{"compound": "Li3HF2", "space_group": "P3m1", "method": "r2SCAN shifted to the HSE06 gap", "direct absorption edge (α = 1 μm⁻¹) [eV]": 7.00, "calculated onset energy in excess of the band gap E_g [eV]": 0.94, "direct absorption edge (α = 10 μm⁻¹) [eV]": 7.01, "direct absorption coefficient at 589 nm [per μm]": 0.00, "η_max of an ideal 0.5 μm thick solar cell (direct transitions only) [%]": 0.0}
{"compound": "cubic Cu₃B₇O₁₃Br", "method": "r2SCAN", "calculated density [g/cm^3]": 4.31}
{"compound": "Rb₂Pd₃Se₄ (rubidium palladium selenide)", "space_group": "Fmmm", "method": "r2SCAN+rVV10", "d_NN(Pd–Se) [angstrom]": 2.47, "d_NN(Rb–Se) [angstrom]": 3.58}
{"compound": "La-Ag-Ga-Al compound La₂Ag₄Ga₃Al", "space_group": "P4̄m2", "method": "r2SCAN", "Bader volume averaged over La sites [Å3]": 23.4, "Bader volume averaged over Ag sites [Å3]": 23.6, "Bader volume averaged over Ga sites [Å3]": 19.0, "Bader volume averaged over Al sites [Å3]": 13.4}
{"compound": "ZnInAlTe₂Se₂", "space_group": "C2", "method": "r2SCAN+rVV10", "mean Bader charge on zinc atoms [e]": 0.70, "mean Bader charge on indium atoms [e]": 0.96, "mean Bader charge on aluminum atoms [e]": 2.10, "mean Bader charge on tellurium atoms [e]": -0.83, "mean Bader charge on selenium atoms [e]": -1.05}
{"compound": "RuRh2Pt", "space_group": "R-3m", "method": "r2SCAN", "D(E_F) [per eV per atom]": 0.93}
{"compound": "Ca-La-In-Sn compound CaLaInSn", "space_group": "Pmmm", "method": "r2SCAN", "D(E_F) [per eV per atom]": 0.42}
{"compound": "Tl2AcPuS4", "space_group": "P2/m", "method": "r2SCAN+rVV10", "Bader volume averaged over Tl sites [Å3]": 31.6, "Bader volume averaged over Ac sites [Å3]": 24.5, "Bader volume averaged over Pu sites [Å3]": 21.1, "Bader volume averaged over S sites [Å3]": 30.6}
{"compound": "Sn4AsTe2Se", "space_group": "P2/m", "method": "r2SCAN+rVV10", "reflectivity at 450 nm [%]": 71, "reflectivity at 550 nm [%]": 72, "reflectivity at 633 nm [%]": 73, "reflectivity at 650 nm [%]": 73}
{"compound": "Ba₆ZrO₈ (barium zirconium oxide)", "space_group": "Fm3̄m", "method": "r2SCAN", "electron density-of-states effective mass [m_e]": 0.70, "effective density of states in the conduction band at 300 K [cm^-3]": 1.5e+19, "energy of the next conduction band above the lowest one [eV]": 0.10, "effective mass of holes [m_e]": 1.6, "valence-band density-of-states effective mass [m_e]": 4.8, "valence band effective density of states N_v at 300 K [cm^-3]": 2.6e+20}
{"compound": "NiMn₂O₆ (nickel manganese oxide)", "space_group": "P3̄1m", "method": "r2SCAN+U+rVV10", "electron effective mass m* [m_e]": 1.70}
{"compound": "YRhH₃ (yttrium rhodium hydride)", "space_group": "Cmcm", "method": "r2SCAN", "D(E_F) [per eV per atom]": 0.098}